According to SevenNet-0 (machine-learned potential), CdBaOSe (P6_3mc, no. 186) (remark: without LO-TO splitting) has a top optical phonon of 429 cm-1.
At the MACE-MPA-0+D3(BJ) (machine-learned potential) level, chalcopyrite GaCuTe2 (under uniaxial strain of -1.5% in the [110] direction) (remark: without LO-TO splitting) shows a top optical phonon of 208 cm-1.